Calculated properties

Q: What does HSE03 give for ScCu2AlO4 [P-3m1]?
A: The theoretical bandgap energy is 3.28 eV.

Q: What does PBEsol give for B1 zirconium mononitride?
A: The density of states at the Fermi level is 0.327 states/eV per atom and the average vF is 10.43 10⁵ m/s.

Task: estimate the PBEsol result for CuGaPCl [R3m] (+3% uniaxial strain along [0001]).
Answer: theoretical bandgap energy 1.13 eV

Q: What does rSCAN give for a sheet of MgPbO2 (under an in-plane biaxial strain of +3%) (remark: doubtful)?
A: The EA is 1.90 eV.

Task: estimate the PET-OMat-S+D3(BJ) (machine-learned potential) result for ordered InSe0.5S0.5 [R3m, #160].
Answer: C44 11.12 GPa and ν (Hill average) 0.268

Q: What does PET-OMAD-S (machine-learned potential) give for K2CdSiSe4 [I-4, #82] (ε_[110] = +1.5%, uniaxial)?
A: The frequency of the lowest Γ-point optical mode (negative values denote imaginary frequencies) is 23.63 cm^-1.

Q: What does r2SCAN give for A15 V3Sn [Pm-3n] (remark: doubtful: it includes the strain energy of another functional's geometry)?
A: The ΔHf is -0.10 eV per atom.
Experimentally, V3Sn (Pm-3n) has a formation enthalpy of -66.9 kJ/mol (cubic, 298 K).

Task: estimate the PBEsol result for lithium vanadium disulfide (LiVS2) [C2/m, #12].
Answer: lattice parameter a 5.746 Å, unit-cell parameter b 3.293 Å, lattice constant c 6.113 Å, calculated density 3.503 g/cm^3, average nearest-neighbour interatomic distance 2.410 Å and angle β between the conventional lattice vectors a and c 90.08 degrees

Task: estimate the MACE-MPA-0+D3(BJ) (machine-learned potential) result for Bi4S3Te3 [R3m].
Answer: frequency of the lowest Γ-point optical mode (negative values denote imaginary frequencies) 20.45 cm^-1

Q: What does PBE give for Co4NiSi10 [C2/m, #12] (ε_[010] = -2.4%, uniaxial)?
A: The lattice parameter a is 12.64 Å, the unit-cell parameter b is 3.706 Å, the lattice constant c is 9.356 Å, the calculated density is 4.979 g/cm^3, the average nearest-neighbour interatomic distance is 2.306 Å and the shortest Ni–neighbor distance in the first coordination shell is 2.329 Å.

Task: estimate the PET-MAD-S 1.6+D3(BJ) (machine-learned potential) result for LiBiMoO6 [Imma, #74].
Answer: shear modulus (VRH average) 66.18 GPa, modulus of elasticity (Hill average) 160.7 GPa, ν (Hill average) 0.214, polycrystalline longitudinal elastic wave velocity vl 6.155 km/s, polycrystalline transverse sound velocity 3.713 km/s and θD from the mean sound velocity 488.3 K

Task: estimate the MACE-MPA-0 (machine-learned potential) result for a sheet of CrGeTe3 (+2.4% biaxial strain in its plane).
Answer: total energy per atom referenced to zero strain 9.462 meV atom⁻¹ and mean normal membrane stress (tension positive) 1.433 N/m

Task: estimate the PET-OMat-S (machine-learned potential) result for NiCu3 [Fm-3m, #225].
Answer: V/N 11.5 Å³/atom

Task: estimate the rSCAN result for a sheet of MoSSe (under an in-plane biaxial strain of +3%) (remark: doubtful).
Answer: ionisation energy 5.35 eV

Task: estimate the PBEsol result for PtPdGeSi [Cc, #9].
Answer: calculated density 10.87 g/cm^3, average nearest-neighbour interatomic distance 2.459 Å, lattice parameter a 7.107 Å, unit-cell parameter b 11.42 Å, lattice constant c 7.021 Å and angle β between the conventional lattice vectors a and c 120.4 degrees

Q: What does PBEsol give for hcp Ru [P63/mmc] (-0.5% biaxial strain in the (0001) plane) (remark: without LO-TO splitting)?
A: The maximum zone-center phonon frequency (no LO-TO splitting) is 265 cm^-1.